DFT results

Crystal & Case & Method & Remark & W 4f7/2 binding energy (referenced to the Fermi level, calibrated to one measured line) [eV] & W 4f7/2 chemical shift referenced to the substrate's own W 4f7/2 line [eV] \\
\hline
bare W(110) & surface W atom (bonded to 10 W, and to O of the adsorbate; 0.1 Å above the adsorbate-free surface's top heavy atom; one of 4 alike) beside reacted MeSO3H (split into CH3O2S (on W) and OH (on W)), coverage 0.88 per nm² & PBEsol ΔSCF on r2SCAN+rVV10 geometries & its lab check passed, but had no case like this; other products may be lower & 31.39 & 0.00 \\